DFT results

Y2InTe4 (space group R-3m) by isotropic Eliashberg theory in PBEsol, with spin-orbit coupling => superconducting transition temperature from isotropic Eliashberg theory including spin-orbit coupling 4.5 K
Nb6InSb (space group Pm-3) by isotropic Eliashberg theory in PBEsol, with spin-orbit coupling => superconducting transition temperature from isotropic Eliashberg theory including spin-orbit coupling 13.9 K